DFT results

(010) YAsS surface in Pnma, #62, 7.5 Å thick
functional: r²SCAN
ionization potential: 5.0 eV

(100) LiMgBN₂ surface in I4̄m2, #119, 7.6 Å thick
functional: GGA-PBEsol
ionization potential: 4.8 eV

(110) ordered MgSe₀.₅Te₀.₅ surface in I4̄2d, #122, 4.4 Å thick
functional: HSE
ionization potential: 6.7 eV

(100) In₃Ga₂PSb₄ surface in Imm2, #44, 8.8 Å thick
functional: GGA-PBEsol
ionization potential: 4.5 eV

(101) ordered Ba₂As₀.₅P₀.₅ surface in P4/mmm, #123, 8.8 Å thick
functional: r²SCAN
ionization potential: 1.9 eV

(100) ordered Hg₀.₄Zn₀.₆Se surface in Imm2, #44, 8.2 Å thick
functional: GGA-PBEsol
ionization potential: 5.5 eV

(100) BeCdSe₂ surface in Pna2₁, #33, 16.8 Å thick
functional: TASK
ionization potential: 6.1 eV

(112̄0) CsO₃Br surface in R3m, #160, 16.1 Å thick
functional: GGA-PBEsol
ionization potential: 6.6 eV

(112̄0) KRhF₆ surface in R3̄, #148, 7.5 Å thick
functional: HSE
ionization potential: 9.6 eV

AuCuF6 in P21/c, (010) surface, 5.5 Å film
functional: HISS
ionization potential: 11.0 eV

(001) KHSe₃ surface in P1̄, #2, 18.9 Å thick
functional: GGA-PBEsol
ionization potential: 4.8 eV

(112̄0) BaZrP₂ surface in R3̄m, #166, 7.8 Å thick
functional: vdW-DF-cx
ionization potential: 3.1 eV